## amorphous SiO$_2$ with 4.1 OH/nm², reaction O-H* + Mo(MeCp)(CO)2(NO) → O-Mo(CO)2(NO)* + MeCpH (Mo(MeCp)(CO)2(NO) = dicarbonyl(methylcyclopentadienyl)(nitrosyl)molybdenum), A = 1.45 nm² per cell
r2SCAN+rVV10 results
remark: this method missed its lab check on barriers; one patch of a glass that a learned potential made; the slab has a lower form
E$_a$ from the adsorbed state: 1.79 eV
transition-state energy relative to the separated reactants: 0.62 eV